Q: What does HSE06-D3(BJ)//r²SCAN+rVV10 give for the reaction O-Zr(C5H5)(NMe2)2* → O-ZrH(C5H5)(NMe2)* + MeN=CH2 (β-hydride elimination; following O-H* + ZrCp(NMe2)3 → O-Zr(C5H5)(NMe2)2* + HNMe2; the grafted Zr is bonded to one O of the surface) on SiO2(101) surface (α-cristobalite) bearing 4.9 OH/nm² as single silanols (1.63 nm² cell) (remark: not checked against measurements)?
A: The forward activation energy is 2.05 eV, the reverse reaction barrier relative to the adsorbed product state is 0.37 eV and the energetic span of the reaction path, desorption included (largest rise from any state to a later one) is 2.40 eV.

Q: What does r²SCAN+rVV10 give for the reaction Si-H* + SiH3(NSi2H6) → Si-NSi2H6* + SiH4 (ligand's swap with surface hydrogen) on Si(100)-(2×1), with one H on each dimer atom (1.18 nm² cell) (remark: not checked against measurements; the saddle covers only part of the step)?
A: The activation energy from the adsorbed state is 1.69 eV, the transition-state energy relative to the separated reactants is 1.24 eV, the reverse barrier height measured from the adsorbed product state is 1.55 eV and the overall barrier for reaction and desorption, taken as the largest uphill energy difference from any earlier to any later state is 1.69 eV.